Computed values

GW (G₀W₀@PBE) gives zinc-blende ZnS (space group F-43m) a calculated lowest direct band-gap energy E_dir of 3.155 eV. Measurements on it find a band gap of 3.7 eV (zinc blende).
PBEsol predicts that TiSiO4 (space group Cmmm) (remark: doubtful) has a low-frequency dielectric constant of 103.1. As measured, Ti0.5Si0.5O2 (alloy) has a static permittivity of 23 (sol-gel film calcined at 600 C, 0.5 kHz to 13 MHz, approximate).